First-principles data

## PdNi2Se2 in C2/m, Al substituting for Ni, 1 in 16
DFT-r2SCAN results
substitution energy: -1.0 eV

## cubic RhV15 in #221, Ti replacing vanadium (site 4 of 4), 1 out of 30
SOGGA results
remark: doubtful: it includes the strain energy of another functional's geometry
substitution energy: 0.3 eV

## monoclinic GeSb2Se2Te2 in #8, As replacing Te (next to 3 Sb), 1 out of 12
DFT (LDA) results
substitution energy: 0.2 eV

## monoclinic MoK2O2S2 in #15, Te replacing S, 1 out of 8
DFT-HSE06 results
remark: doubtful: it includes the strain energy of another functional's geometry
substitution energy: 1.0 eV

## A15 SnNb3, Sr replacing Nb, 1 out of 24
DFT-HSE06 results
substitution energy: 3.2 eV

## trigonal TaSi2 in #151, Re replacing Si, 1 out of 18
DFT-HSE06 results
substitution energy: 2.5 eV

## tetragonal In3RhMg12 in #123, Ga replacing In (site 2 of 2), 1 out of 6
DFT (LDA) results
remark: doubtful: it includes the strain energy of another functional's geometry
substitution energy: 0.1 eV

## Hf3Si2 in P4/mbm, Pt substituting for Hf (4-fold site), 1 in 24
DFT-HSE06 results
substitution energy: -0.1 eV

## calcium titanate-type Al2MgO4, Ag replacing Mg, 1 out of 10
DFT-HSE06 results
substitution energy: 7.1 eV

## tetragonal Mo5Sb4 in #87, Si replacing Sb, 1 out of 12
PET-MAD-S 1.6 (machine-learned potential) results
substitution energy: -0.4 eV

## Rh7Pt in Fm-3m, Co substituting for Pt, 1 in 4
DFT-PBEsol results
substitution energy: 0.3 eV

## orthorhombic Ga2In2As3Sb in #42, Si replacing Sb, 1 out of 4
DFT-r2SCAN results
substitution energy: 1.1 eV

## trigonal Mo3TiSi2C6 in #156, N replacing C (site 5 of 6), 1 out of 24
DFT (LDA) results
remark: doubtful: it includes the strain energy of another functional's geometry
substitution energy: -2.1 eV

## CaGeO3 perovskite in Pnma, P substituting for O (4-fold site), 1 in 24
DFT-r2SCAN results
substitution energy: 7.9 eV

## hexagonal NbZr3C2N2 in #187, Sb replacing Nb, 1 out of 4
DFT-HSE06 results
substitution energy: 7.2 eV

## monoclinic Ni3Pt4Mo in #12, Cu replacing Ni (next to 4 Mo and 8 Pt), 1 out of 12
DFT-PBEsol results
remark: doubtful: it relaxed to a cell whose proportions differ from the given one's by over 8%
substitution energy: 0.4 eV

## orthorhombic PtNaKTe2 in #36, Sb replacing Te (7-fold site), 1 out of 12
r2SCAN+D3(BJ)-ATM results
remark: doubtful: it includes the strain energy of another functional's geometry
substitution energy: 1.3 eV

## rhombohedral Hg6BeTe7 in #146, Cd replacing Hg (site 1 of 2), 1 out of 12
r2SCAN+D3(BJ)-ATM results
substitution energy: -0.7 eV

## tetragonal ZnCu2GeTe4 in #121, Sn replacing Cu, 1 out of 8
DFT-PBEsol results
remark: doubtful
substitution energy: 1.3 eV

## zircon-type ZrSiO4, vanadium replacing Si, 1 out of 8
DFT-PBEsol results
substitution energy: 2.4 eV

## rhombohedral Ga2In3As2Sb3 in #160, N replacing As (next to 4 In), 1 out of 8
DFT-PBEsol results
substitution energy: 1.6 eV

## triclinic HgMgSe2 in #1, Sb replacing Hg (site 1 of 2), 1 out of 8
DFT-PBEsol results
substitution energy: 1.0 eV

## tetragonal Al4TaTi3 in #123, Ga replacing Al (next to 4 Al and 8 Ti), 1 out of 16
DFT-r2SCAN results
substitution energy: -0.2 eV

## tetragonal NiRh2ScB in #123, Co replacing Rh, 1 out of 12
DFT-PBEsol results
substitution energy: 0.8 eV